With DFT-r2SCAN, we obtain for substitutional Mn at a Si site of the coincidence interface joining Si-terminated NiSi₂(111) to Ti-terminated TiN(111) (A = 0.88 nm² per solute, coincidence lattice of 7:12 surface meshes, azimuthal rotation 10.9°, TiN strained by -2.8% and -2.8%) (remark: not checked against measurements; an idealized interface, with no sites tried inside the TiN; the solute relaxes over 1 Å off that site) a segregation energy from a substitutional site in bulk NiSi2 (negative if bound) (most stable site) of 0.24 eV.
Calculations on the aqueous cleavage of the Si-O bond of Si(OH)3-OSi(OH)F2 (a cluster model of SiO2) by water (helped by H3PO4) (3 further explicit waters, etchant at 1 mol/L, associative path) with ωB97M-V/SMD//B3LYP-D4 (remark: this method missed its lab check) yield a log10 of the Eyring rate per bond in s⁻¹ (25 °C, 1 mol/L of etchant) of -0.1 and a log10 of the second-order Eyring rate constant per bond in L mol⁻¹ s⁻¹ (25 °C, dilute limit) of 0.2.